Calculated properties

Task: estimate the r²SCAN+rVV10 with HSE06 band edges result for monolayer indium oxybromide stacked on monolayer In2Se3-down.
Answer: ΔE<sub>c</sub> (top layer relative to the bottom layer) -0.301 eV

Q: What does r²SCAN+rVV10 with HSE06 band edges give for monolayer zirconium disulfide stacked on monolayer MoSSe?
A: The ΔE<sub>c</sub> (top layer relative to the bottom layer) is -1.31 eV.

Task: estimate the r²SCAN+rVV10 with HSE06 band edges result for WTeSe on MgAl2Se4.
Answer: ΔE<sub>c</sub> (top layer relative to the bottom layer) -0.618 eV

Q: What does r²SCAN+rVV10 with HSE06 band edges give for HfSSe on PtSeS?
A: The ΔE<sub>c</sub> (top layer relative to the bottom layer) is -0.208 eV.

Q: What does r²SCAN+rVV10 with HSE06 band edges give for monolayer Mo<sub>0.75</sub>W<sub>0.25</sub>Te<sub>2</sub> stacked on monolayer PtSeTe?
A: The ΔE<sub>c</sub> (top layer relative to the bottom layer) is -0.0302 eV.

Q: What does r²SCAN+rVV10 with HSE06 band edges give for monolayer SnSb<sub>2</sub>Te<sub>4</sub> stacked on monolayer tin diselenide (remark: unreliable, as it has next to no gap)?
A: The ΔE<sub>c</sub> (top layer relative to the bottom layer) is 0.460 eV.

Q: What does r²SCAN+rVV10 with HSE06 band edges give for monolayer boron nitride stacked on monolayer tin selenide?
A: The ΔE<sub>c</sub> (top layer relative to the bottom layer) is 2.04 eV.

Task: estimate the r²SCAN+rVV10 with HSE06 band edges result for monolayer calcium iodide stacked on monolayer molybdenum ditelluride.
Answer: ΔE<sub>c</sub> (top layer relative to the bottom layer) 1.25 eV

Q: What does r²SCAN+rVV10 with HSE06 band edges give for monolayer lanthanum oxychloride stacked on monolayer platinum disulfide?
A: The ΔE<sub>c</sub> (top layer relative to the bottom layer) is 2.12 eV.

Q: What does r²SCAN+rVV10 with HSE06 band edges give for monolayer molybdenum diselenide stacked on monolayer tin monosulfide?
A: The ΔE<sub>c</sub> (top layer relative to the bottom layer) is -0.779 eV.